compound & space group & functional & Bader partial charge averaged over Ba sites [e] & Bader partial charge averaged over Ac sites [e] & Bader partial charge averaged over U sites [e] & Bader partial charge averaged over O sites [e] \\
\hline
monoclinic AcBa$_2$O$_6$U & P2$_1$/c, No. 14 & r2SCAN+U & 1.57 & 2.24 & 2.78 & -1.36 \\